Simulation summary

Crystal & Space group & System & Theory & Remark & Result & experiment \\
\hline
K2CuIrH6 & P-3m1 & +0.5% biaxial strain in the (0001) plane & r2SCAN & - & lowest ω$_{opt}$(Γ) (< 0 if imaginary) -54.01 cm^-1 & - \\
rhombohedral Al$_{2}$O$_{3}$ & R3m & - & r2SCAN & - & lowest ω$_{opt}$(Γ) (< 0 if imaginary) 232.2 cm^-1; direction-averaged lattice contribution to the thermal conductivity at 300 K 18.30 W m-1 K-1; basal-plane (⊥ c) lattice thermal conductivity at T = 300 K 18.08 W m-1 K-1; lattice thermal conductivity in the c direction at 300 K 18.76 W m-1 K-1; isotopically pure lattice thermal conductivity κ$_{pure}$ at 300 K, averaged over x, y and z 18.32 W m-1 K-1 & Al2O3 (corundum, R-3c): thermal conductivity = 0.3 W/(cm K) (in the basal plane, 298 K); Al2O3 (sapphire, R-3c): thermal conductivity = 40 W/(m K) (single crystal, along c, 298 K); Al2O3 (α, R-3c): thermal conductivity = 36 W/(m K) (298 K, dense) \\
orthorhombic Nb$_{2}$PtAl$_{3}$ & Cmmm & (001)-plane biaxial strain: +2%, cell clamped out of plane & PET-OMAD-S (machine-learned potential) & - & lowest ω$_{opt}$(Γ) (< 0 if imaginary) 81.77 cm^-1 & - \\
triclinic In$_{2}$AlGaB$_{2}$As$_{6}$ & P1 & using the In$_{2}$AlGaB$_{2}$P$_{6}$ cell parameters & PBEsol & - & lowest ω$_{opt}$(Γ) (< 0 if imaginary) 23.43 cm^-1 & - \\
RhSn2 & I4/mcm & +3% biaxial strain in the (110) plane & PBEsol & - & lowest ω$_{opt}$(Γ) (< 0 if imaginary) 83.51 cm^-1 & - \\
orthorhombic InGa$_{2}$AlAs$_{4}$ & Pmm2 & biaxial ε$_{∥}$ = +0.8%, (100) plane & r2SCAN & - & lowest ω$_{opt}$(Γ) (< 0 if imaginary) 57.27 cm^-1 & - \\
tetragonal Hf$_{2}$ZrRh & P4/mmm & - & SevenNet-0 (machine-learned potential) & - & lowest ω$_{opt}$(Γ) (< 0 if imaginary) 24.03 cm^-1 & - \\
tetragonal AgCuAsO$_{4}$ & I$\bar{4}$ & - & PBEsol & - & lowest ω$_{opt}$(Γ) (< 0 if imaginary) 71.89 cm^-1 & - \\
tetragonal Au$_{2}$AgZn & P4/mmm & at p = 12 GPa & r2SCAN & - & lowest ω$_{opt}$(Γ) (< 0 if imaginary) 73.93 cm^-1 & - \\
hexagonal TiTe$_{2}$ & P6$_{3}$mc & biaxial ε$_{∥}$ = +4.5%, (0001) plane & r2SCAN+D3(BJ) & - & lowest ω$_{opt}$(Γ) (< 0 if imaginary) 19.54 cm^-1 & - \\
tetragonal Tl$_{2}$PBi & I$\bar{4}$2d & - & r2SCAN & metallic, and in good metals electrons carry most of the heat; the lattice part leaves out scattering by electrons, so may be too high & lowest ω$_{opt}$(Γ) (< 0 if imaginary) 12.67 cm^-1; lattice thermal conductivity in the c direction at 300 K 0.803 W m-1 K-1 & - \\
tetragonal Ba$_{2}$Sc$_{2}$O$_{5}$ & P4/mmm & - & r2SCAN & - & lowest ω$_{opt}$(Γ) (< 0 if imaginary) 77.75 cm^-1 & - \\
tetragonal CoFePt$_{2}$ & I$\bar{4}$m2 & - & PBEsol & not the ground state & lowest ω$_{opt}$(Γ) (< 0 if imaginary) 145.3 cm^-1 & - \\
hexagonal InGaO$_{3}$ & - & - & r2SCAN & - & lowest ω$_{opt}$(Γ) (< 0 if imaginary) 86.81 cm^-1; average ε$_{∞}$ 4.093; orientationally averaged refractive index in the long-wavelength limit 2.023; refractive index difference n$_{e}$ − n$_{o}$ -0.015 & - \\
monoclinic LaAlSeS & Pm & biaxial ε$_{∥}$ = -1.6%, (001) plane & PBEsol & doubtful: differences from other cells or methods may come from unequal k-meshes, smearings or other settings & lowest ω$_{opt}$(Γ) (< 0 if imaginary) 115.3 cm^-1 & - \\
triclinic As$_{4}$O$_{7}$ & P$\bar{1}$ & - & PBEsol & - & lowest ω$_{opt}$(Γ) (< 0 if imaginary) 49.79 cm^-1; average ε$_{∞}$ 4.757; orientationally averaged refractive index in the long-wavelength limit 2.181 & - \\